DFT results

* LuAl3O6 [R3]: r2SCAN CBM effective mass 0.42 m0